According to ωB97X-D3(BJ), gaseous RuF2(CO) (name: carbonyldifluororuthenium) has a Hirshfeld charge on the Ru atom of 0.68 e, a Hirshfeld charge on each F atom of -0.34 e, a Hirshfeld charge on the carbonyl ligand of 0.01 e, a Hirshfeld spin population on the Ru atom of 1.83, a Hirshfeld spin population on each F atom of 0.10 and a Hirshfeld spin population on the carbonyl ligand of -0.02.

According to ωB97X-D3(BJ), gaseous RuCl3(OH)⁺ (doublet, cation of: trichloro(hydroxo)ruthenium) has a Hirshfeld charge on the Ru atom of 0.75 e, a least positive Hirshfeld charge on one Cl atom of 0.04 e, a most positive Hirshfeld charge on one Cl atom of 0.08 e, a Hirshfeld charge on the hydroxo ligand of 0.04 e, a Hirshfeld spin population on the Ru atom of 0.61 and a lowest Hirshfeld spin population on one Cl atom of 0.10.

At the ωB97X-D3(BJ) level, gaseous RuI3⁺ (quintet, cation of: ruthenium triiodide) (remark: a ground state's spin is unsure) shows a Hirshfeld charge on the Ru atom of 0.46 e, a least positive Hirshfeld charge on one I atom of 0.15 e, a most positive Hirshfeld charge on one I atom of 0.24 e, a Hirshfeld spin population on the Ru atom of 2.58, a lowest Hirshfeld spin population on one I atom of 0.46 and a highest Hirshfeld spin population on one I atom of 0.49.

According to ωB97X-D3(BJ), gaseous RuBr2⁻ (quartet, anion of: ruthenium dibromide) has a Hirshfeld charge on the Ru atom of -0.06 e, a Hirshfeld charge on each Br atom of -0.47 e, a Hirshfeld spin population on the Ru atom of 2.75 and a Hirshfeld spin population on each Br atom of 0.13.